At the RPBE on r²SCAN geometries level, Ru diffusion by exchange with a vacancy in molybdenum (space group Im-3m) (substitutional on the Mo site, paired with V_Mo) (remark: not checked against measurements) shows a migration barrier (in all three dimensions) of 1.12 eV, a top of the highest hop in which the guest moves (above the lowest guest-vacancy pair) of 0.96 eV and a solute-vacancy binding energy (positive if they attract) of 0.40 eV.
At the r²SCAN+rVV10 level, NiCp2 adsorbed on α-cristobalite SiO2(101) with 2.4 OSiMe3 and 2.4 OH per nm² (coverage 0.61 per nm², intact) (remark: one of several forms of this termination; at best metastable, as a reacted form is lower in r2SCAN+rVV10) shows a net Bader charge on the adsorbate of 0.00 e, a vacuum level shift on adsorption of -0.03 eV and a magnitude of the adsorbate's Hirshfeld spin moment of 1.96 μB.
According to HSE06, Ge-doped t-ZrO2 (P42/nmc) at 12.5% of cation sites, with dopants filling successive neighbouring cation planes perpendicular to the polar-phase b axis (σ = 0, Zr28Ge4O64 supercell) (remark: the same calculation in r2SCAN+rVV10 missed its lab check) has a mean static permittivity (at fixed strain) of 30.5, a lowest principal static permittivity (at fixed strain) of 21.3, a middle principal static permittivity (at fixed strain) of 34.6 and a highest principal static permittivity (at fixed strain) of 35.6.
According to harmonic transition-state theory on optB88-vdW//rev-vdW-DF2, the reaction HN(CH3)2* → CH3NHCH2* + H* on Si-terminated CoSi2(111) (remark: the same calculation in rev-vdW-DF2 missed its lab check on barriers) has a log10 of the forward rate constant in s⁻¹ (200 °C) of -1.3, a log10 of the forward rate constant in s⁻¹ (300 °C) of 1.1, a log10 of the forward rate constant in s⁻¹ (400 °C) of 2.7, a log10 of the backward rate constant in s⁻¹ (300 °C, per site at unit coverages) of 5.1 and a log10 of the reaction probability per collision from the gas (300 °C) of -5.7.